First-principles data

[DFT (LDA)] CaMn2Sb2 [P-3m1], neutral Sb vacancy, under -2.4% of biaxial strain in the (0001) plane (on the ordered crystal's own axes), 30-atom cell (remark: doubtful): DOS near E_F (about ±0.4 eV) = 0.510 states/eV per atom, degree of spin polarisation around E_F = 2.12 %
[r2SCAN+rVV10] cubic Fe [No. 225] (remark: doubtful): DOS near E_F (about ±0.4 eV) = 1.553 states/eV per atom
[DFT-PBE] CGeSi6 [P3m1], Sb substituting for Ge, 1 in 4: DOS near E_F (about ±0.4 eV) = 0.118 states/eV per atom
[DFT (LDA)] W, Mo_W, Mo doping level: 6.25%: DOS near E_F (about ±0.4 eV) = 0.498 states/eV per atom
[DFT-PBEsol] Na2HgSn [F-43m], neutral Hg vacancy, 32-atom cell: DOS near E_F (about ±0.4 eV) = 0.229 states/eV per atom
[DFT-PBE] hexagonal SnNi3, neutral Ni_Sn, supercell size: 24 atoms (remark: doubtful): DOS near E_F (about ±0.4 eV) = 1.061 states/eV per atom, degree of spin polarisation around E_F = -14.52 %
[PW91] Ta2AsP [Imm2]: DOS near E_F (about ±0.4 eV) = 0.206 states/eV per atom
[DFT-PBEsol] trigonal VAlTi8C3N3 [No. 156]: DOS near E_F (about ±0.4 eV) = 0.528 states/eV per atom